DFT results

MS-PBEl run on W4Cu (I4/m) (remark: doubtful: the average over energy may be far from the value at the Fermi level itself, and can even change the other way) finished: electronic DOS in a window of about ±0.2 eV centered on the Fermi energy = 0.701 states/eV per atom
HSE06 run on CaScCu2Ge2 (P-3m1) finished: electronic DOS in a window of about ±0.2 eV centered on the Fermi energy = 0.334 states/eV per atom
MS-B86bl run on SrCd2Sn2 (I4/mmm), at the lattice parameters of SrCd2Ge2 finished: electronic DOS in a window of about ±0.2 eV centered on the Fermi energy = 0.388 states/eV per atom
r²SCAN+SOC run on CuPd3 (I4/mmm) finished: electronic DOS in a window of about ±0.2 eV centered on the Fermi energy = 1.266 states/eV per atom, average electron speed at the Fermi level = 2.473 10⁵ m/s